Calculated properties

BH2 on acac-precovered Ir(111) (1.9 acac/nm²), 1.61 nm² cell, acac: acetylacetonate by r²SCAN+rVV10//rev-vdW-DF2 (remark: the same calculation in rev-vdW-DF2 missed its lab check on clean surfaces; the clean surface's cell may differ in width) => adsorption energy difference from the bare surface (positive if weaker) 0.12 eV